DFT results

## Si dangling bond (backed by two Si and one O) near the interface of SiO2 on Si(001) (model 3), 0.7 Å into the Si from interface 2, total charge 0, reaction: Si• + H2O → Si-OH + H
LC-ωPBE results
remark: one path at one site in one model; the released atom ends up bonded, not free; an end point may not be fully relaxed; not checked against measurements
E$_{IS}$ − E(DB⁰) − E(H$_2$O, gas): 1.07 eV

## near-interface Si dangling bond backed by three Si, Al$_2$O$_3$ on Si(001), 0.5 Å into the Si from interface 2, the lower (001) face of Si against Al2O3, total charge 0, reaction: Si• + H2O → Si-OH + H
DFT (r2SCAN) results
remark: one path at one site in one model; the released atom ends up bonded, not free; the start was held apart, and is no minimum; the path dips below its start; not checked against measurements
E$_{IS}$ − E(DB⁰) − E(H$_2$O, gas): -0.18 eV

## trivalent silicon center bonded to one Si and two O atoms near the interface in SiO$_2$-covered Si$_{0.75}$Ge$_{0.25}$(110) strained to match Si, 1.4 Å into the amorphous SiO2 from interface 1, total charge 0, reaction: Si• + H2O → Si-OH + H
DFT (r2SCAN) results
remark: one path at one site in one model; the released atom ends up bonded, not free; an end point may not be fully relaxed; the path dips below its start; not checked against measurements
E$_{IS}$ − E(DB⁰) − E(H$_2$O, gas): -0.30 eV